Simulation summary

| Compound | Space group | Theory | Lowest Γ-point phonon frequency excluding acoustic modes (imaginary reported as negative) [cm^-1] |
|---|---|---|---|
| ScAs₃Se₄Te₂ | Cm | PET-OMat-S+D3(BJ) (machine-learned potential) | 45.61 |
| palladium antimonide (Pd₇Sb) | Fm3̄m | PET-OMat-S (machine-learned potential) | 34.02 |
| strontium palladium antimonide (SrPdSb₃) | I4mm | hybrid DFT (HSE06) | 43.33 |
| CdZn₃S₂Se₂ | Pmm2 | PET-MAD-S 1.6 (machine-learned potential) | 47.17 |
| Cd-Ni-Al compound CdNi₂Al | P4/mmm | DFT (PBEsol) | 124.3 |
| Cs₅CuO₂Te | P4/mmm | DFT (PBEsol) | 33.03 |
| AgNiSn | F-43m | DFT (PBEsol) | 138.2 |
| LaInCuTeSe₂ | Pm | PET-OMAD-S (machine-learned potential) | 22.90 |